DFT results

crystal	symmetry	method	remark	result
Na2Mg(PO4)F	Pbcn, orthorhombic	r²SCAN with spin–orbit coupling	-	magnitude of the valence-band spin splitting 0.00 meV; valence-band spin-splitting constant 0.00 eV Å; SOC-induced conduction-band spin splitting 0.00 meV; conduction-band spin-splitting coefficient α 0.00 eV Å
D022 niobium trialuminide	-	DFT-r2SCAN	metallic, and in good metals electrons carry most of the heat	B/G ratio 1.19; longitudinal acoustic velocity 7.95 km/s; transverse sound velocity 5.01 km/s; mean sound speed 5.51 km/s; T_Debye 655 K; glass limit of κ_lat 1.6 W/m-K
CrF3 (chromium(III) fluoride)	R-3c, rhombohedral	r²SCAN+U	-	Cr 3d orbital occupancy per atom 3.8; band center ε_3d − E_VBM of occupied Cr states -1.96 eV; F 2p orbital occupancy per atom 5.6; band center ε_2p − E_VBM of occupied F states -3.66 eV
Ca2Zn6Si3	P-62m, hexagonal	DFT-r2SCAN	-	Ca 3d PDOS at EF (states/eV/Ca atom) 0.34; Zn 3d PDOS at EF (states/eV/Zn atom) 0.007; Si 3p PDOS at EF (states/eV/Si atom) 0.17
ordered BeSiAs1.5P0.5	C2, monoclinic	DFT-r2SCAN	-	electron density-of-states effective mass 0.55 mₑ; conduction band effective density of states Nc at 300 K 1e+19 per cm³; energy of the next conduction band above the lowest one 0.12 eV; mh 0.37 mₑ; effective hole mass for density of states calculations 0.92 mₑ; NV (300 K) 2.2e+19 per cm³
Cs3Hg2SnBr9	P-3m1, trigonal	r²SCAN+rVV10	-	Cs 5p orbital occupancy per atom 6.0; EF-referenced center of mass of the occupied Cs 5p partial DOS -8.27 eV; Hg 5d orbital occupancy per atom 10; EF-referenced center of mass of the occupied Hg 5d partial DOS -6.94 eV; Sn 5s orbital occupancy per atom 1.8; EF-referenced center of mass of the occupied Sn 5s partial DOS -5.84 eV
HfCoCu	Cmcm, orthorhombic	DFT-r2SCAN	-	Hf 5d PDOS at EF (states/eV/Hf atom) 0.87; Co 3d PDOS at EF (states/eV/Co atom) 0.61; Cu 3d PDOS at EF (states/eV/Cu atom) 0.21
C10H20Cl2N4Pd	P21/c	r²SCAN+rVV10 shifted to the HSE06 gap	-	refractive index at 589 nm in a direction 12° from the a axis 1.65; refractive index at 589 nm at 40° to the c axis 1.78; real part of the refractive index for E ∥ b at 589 nm 1.84
BaPtP2O7	Pnma, orthorhombic	DFT-r2SCAN	-	electric field gradient Vzz at Ba -9.09 ×10²¹ V/m²; (Vxx − Vyy)/Vzz at the Ba site 0.14; absolute value of the nuclear quadrupole coupling constant of barium 51.8 MHz; highest-frequency Ba NQR line 26.0 MHz
SrZn2GeSi	I4mm, tetragonal	DFT-r2SCAN	-	plasma frequency 3.82 eV; square root of the mean-square Fermi velocity 8.59 ×10⁵ m/s; bulk resistivity × electron mean free path 30.0 ×10⁻¹⁶ Ω m²; smallest intraband plasma frequency 3.04 eV; largest intraband plasma frequency 4.16 eV; ρ × λ (best axis) 26.4 ×10⁻¹⁶ Ω m²
NaGeVS3	P21/m, monoclinic	r²SCAN+rVV10	-	hole effective mass along b 0.58 mₑ; c-axis hole effective mass 0.68 mₑ; mh* normal to the bc plane 3.9 mₑ
LaRhPdGe2	P4/nmm	DFT-r2SCAN	-	g(EF) 0.57 per eV per atom
DyErGeCl2	P3m1, trigonal	r²SCAN+rVV10	-	me* (∥ ab) 0.21 mₑ; effective electron mass in the c direction 0.97 mₑ
Am3SbO7	P-1	DFT-r2SCAN	-	formation enthalpy -2.80 eV atom⁻¹
MnPd3	I4/mmm, tetragonal	DFT-r2SCAN	metallic, and in good metals electrons carry most of the heat	B/G ratio 3.00; longitudinal acoustic velocity 4.70 km/s; transverse sound velocity 2.26 km/s; mean sound speed 2.54 km/s; T_Debye 307 K; glass limit of κ_lat 0.85 W/m-K
La2Ag6Al3	P-62m, hexagonal	DFT-r2SCAN	-	La 5d PDOS at EF (states/eV/La atom) 0.79; La 4f PDOS at EF (states/eV/La atom) 0.074; Ag 4d PDOS at EF (states/eV/Ag atom) 0.050; Al 3p PDOS at EF (states/eV/Al atom) 0.53
Sc4ZrRh5	P4/mmm, tetragonal	DFT-r2SCAN	-	mean Bader charge on scandium atoms 1.58 e; mean Bader charge on zirconium atoms 1.61 e; mean Bader charge on rhodium atoms -1.58 e
ZnHfF6	R-3, rhombohedral	DFT-r2SCAN	-	C15 -0.4 GPa
Y4Zr3O12	P1, triclinic	DFT-r2SCAN	-	hole mass 31° off the ab-plane normal 5.8 mₑ; hole mass mh at 40° off the b-axis 8.6 mₑ; m* of holes at 42° from the normal to (100) 9.3 mₑ
Ag(C2H6N2S)(CN)	P-1, triclinic	r²SCAN+rVV10	-	average Bader volume of Ag 21.3 Å3; average Bader volume of C 9.4 Å3; average Bader volume of N 17.1 Å3; average Bader volume of H 4.7 Å3; average Bader volume of S 25.1 Å3
Sc2MgAu4Al	R-3m, rhombohedral	DFT-r2SCAN	-	wavelength at the reflectance minimum 480 nm; reflectance at the dip 37 %
SrHg4F10	I4/m, tetragonal	r²SCAN shifted to the HSE06 gap	-	RI (long-wavelength limit) 1.70; ε_inf 2.90; real part of the complex refractive index at 589 nm 1.73; long-wavelength refractive-index anisotropy 0.000; birefringence (λ = 589 nm) 0.000; V-number 34
Li4Mn3Sn5O16	Cm, monoclinic	r²SCAN+U	-	energy above the convex hull 26 meV/atom; density ρ 5.43 g cm⁻³; energy of formation including the spin-orbit interaction -2.036 eV atom⁻¹
CsUOBr4	C2/m, monoclinic	r²SCAN+rVV10	-	absolute value of the nuclear quadrupole coupling constant of oxygen 1.53 MHz; highest-frequency O NQR line 0.457 MHz